We ran PBE+D3(BJ) on trigonal In8Te3Se3S2 (space group P3m1) (+3% [1-100]/[0001] shear strain) and found that its mean distance to the nearest neighbour is 2.701 Å, its shortest distance from S to its first shell of neighbours is 2.589 Å and its longest distance from S to its first shell of neighbours is 2.595 Å.

We ran PET-MAD-S 1.6 (machine-learned potential) on monoclinic Cr3Ru3P2 (space group Pm) (+1% biaxial strain parallel to (010)) and found that its energy relative to the unstrained cell is 3.569 meV/atom and its mean in-plane stress, positive in tension is 4.517 GPa.